[r²SCAN on r²SCAN+rVV10 geometries] bare Rh(111) surface, surface Rh atom (bonded to 9 Rh, and to Br of the adsorbate; level with the adsorbate-free surface's top heavy atom; one of 3 alike) beside adsorbed atomic Br, coverage 1.01 × 10¹⁴ cm⁻²: ground-state partial charge on Rh from Bader analysis = 0.03 e, q_Bader(Rh) with the core hole (hole charge included) = -0.09 e
[r2SCAN] rhodium interstitial in amorphous Ta4N, largest interstitial voids as initial sites, relaxed, arithmetic mean over sites (remark: a learned potential made the glass): Bader charge of Rh at its equilibrium site = -1.56 e, Rh Bader volume at the local minimum = 19.6 Å^3, atomic magnetic moment of Rh at a local energy minimum = 0.0 Bohr magnetons, d_NN of Rh at its relaxed site = 2.47 Å
[rev-vdW-DF2] isolated Rh atom on a suspended pristine 1H-TaS2 monolayer, where the atom settles on the sheet: QTAIM charge of Rh = -0.13 e, Hirshfeld moment on Rh = 0.00 Bohr magnetons, total magnetic moment = 0 Bohr magnetons, distance of closest approach between Rh and S atoms = 2.23 Å, distance of closest approach between Rh and Ta atoms = 2.68 Å
[r2SCAN] rhodium interstitial in amorphous Ta36Si14N50, largest interstitial voids as initial sites, relaxed, arithmetic mean over sites (remark: a learned potential made the glass): Bader charge of Rh at its equilibrium site = -0.47 e, Rh Bader volume at the local minimum = 18.3 Å^3, atomic magnetic moment of Rh at a local energy minimum = 0.0 Bohr magnetons, d_NN of Rh at its relaxed site = 2.09 Å
[r2SCAN] Rh on Cu's site in amorphous Cu50Ta50, mean over sites (remark: a learned potential made the glass): QTAIM charge of Rh = -1.14 e, QTAIM atomic volume of Rh = 17.0 Å^3, magnetic moment per Rh atom = 0.0 Bohr magnetons, shortest interatomic distance from Rh = 2.52 Å
[r2SCAN] Rh on Ta's site in amorphous TaN, mean over sites (remark: a learned potential made the glass): QTAIM charge of Rh = 0.10 e, QTAIM atomic volume of Rh = 15.6 Å^3, magnetic moment per Rh atom = 0.0 Bohr magnetons, shortest interatomic distance from Rh = 2.09 Å
[r2SCAN] an extra Rh atom in fluorosilicate glass (SiOF) with 7% F, charge +2, mean over cells' lowest sites (remark: the glass is a bond-switching model): QTAIM charge of Rh = 1.14 e, total magnetic moment = 1 Bohr magnetons
[r2SCAN] NiAl [Pm-3m], Rh diffusion via vacancies, substituting for Al, as a complex with a vacant Al site: Q_B(Rh, TS) from Bader charge analysis = -0.85 e, local magnetic moment on Rh in the transition state = 0.0 Bohr magnetons, relaxation volume at the saddle point = 0.7 Å^3, minimum Rh-Ni distance at the transition state = 2.53 Å, minimum Rh-Al distance at the transition state = 2.64 Å